First-principles data

Task: estimate the HISS result for a substitutional Rh impurity at the Si site (Rh(Si)) in β-Si₃N₄ (total magnetic moment 3 μB for q = -2 and 2 μB for q = -3, metastable configuration at q = -3) (remark: one charge is never the lowest (negative U); such values missed their lab check).
Answer: reorganization energy in charge state -2, from the optimized geometry of charge state -3 0.78 eV, Huang–Rhys S of the final charge state -2 after a vertical transition at the geometry of charge state -3 23, effective phonon frequency ħΩ for charge state -2 in the -2/-3 configuration coordinate diagram 26 meV, reorganization energy in charge state -3, from the optimized geometry of charge state -2 0.70 eV, Huang–Rhys S of the final charge state -3 after a vertical transition at the geometry of charge state -2 22 and effective phonon frequency ħΩ for charge state -3 in the -2/-3 configuration coordinate diagram 24 meV